First-principles data

We ran r2SCAN+rVV10 on Pt2SnO6 (C2/m) (temperature: 600 K) and found that its lattice thermal conductivity (a) is 18 W/(m K), its lattice thermal conductivity (b) is 44 W/(m K) and its lattice thermal conductivity (c) is 15 W/(m K).

We ran DFT (r2SCAN) on SrLaON (R3m) (temperature: 300 K) and found that its lattice thermal conductivity (a) is 6.4 W/(m K), its lattice thermal conductivity (b) is 6.4 W/(m K) and its lattice thermal conductivity (c) is 4.4 W/(m K).